DFT results

| Formula | Symmetry | Functional | Result |
|---|---|---|---|
| Tl2BaSn2S4 | #12 | HSE06 | computed direct band gap 0.85 eV; computed E_g (with SOC) 0.70 eV; computed E_g^dir (with SOC) 0.73 eV |
| CaZnAs | #12 | HSE06 | computed direct band gap 1.20 eV; computed E_g (with SOC) 0.77 eV |
| K2NaBO3 | #5 | r²SCAN | computed direct band gap 3.71 eV |
| Na2PtS2 | #36 | HSE06 | computed direct band gap 2.80 eV; computed E_g (with SOC) 2.26 eV; computed E_g^dir (with SOC) 2.71 eV |
| C8H11FeO5 | P21/m | HSE06 | computed direct band gap 3.65 eV |
| ZnAlON | #29 | GW (G₀W₀@r2SCAN) | computed direct band gap 4.35 eV; QP weight at the VBM 0.79; QP renormalization factor Z_CBM 0.83; computed E_g (with SOC) 4.35 eV; computed E_g^dir (with SOC) 4.35 eV |
| Sr2SiSe4 | #62 | HSE06 | computed direct band gap 3.44 eV; computed E_g (with SOC) 3.41 eV |
| SrEuTiO4 | #107 | HSE06 | computed direct band gap 0.78 eV |